First-principles data

Cr2Ti2C3 (001) surface (#12), d_slab = 9.6 Å; DFT-PBEsol; net magnetization: 0.22 Bohr magnetons per atom
HfZr6C2N5 (Imm2); DFT (r2SCAN); mean density of states in a window of roughly ±0.4 eV centred on EF: 0.270 states/eV per atom
AlGaMgO4 (#74); DFT-PBEsol; mean electronic dielectric constant ε∞: 3.384; long-wavelength refractive index n∞ averaged over polarisation directions: 1.840
RuNb2Ta2 (110) surface (#139), d_slab = 6.8 Å; DFT (r2SCAN); E_surf: 2.61 J m⁻²